DFT results

Calculations on the reaction RuO(dmpd)* → Ru(dmpd)* + O* on Ru(0001) (dmpd: 2,4-dimethylpentadienyl) with rev-vdW-DF2 (remark: the barrier may be far too high, as the path may not begin at the reactant's lowest pose) yield a transition-state Ru–O bond length for the bond being broken of 2.49 Å, a modulus of the imaginary harmonic frequency of the transition structure on a rigid slab of 19 cm⁻¹, a net Bader charge of the adsorbate at the transition state of -0.99 e and a zero-point energy correction to the forward activation energy of 0.00 eV.